Computed values

Crystal & Space group & Theory & Result & observed \\
\hline
Cr₃CaCs₄Cl₁₂ & Im3̄ & r2SCAN meta-GGA & calculated min. direct gap 1.02 eV & - \\
GaSe & C2/m & HSE06+D3 & calculated min. direct gap 2.31 eV; D_calc 4.90 g cm⁻³ & GaSe (hexagonal, P63/mmc): density = 5.03 g/cm³; GaSe (ε, P-6m2): smallest direct gap = 2.13 eV (single crystal, 4.2 K, magneto-optical absorption) \\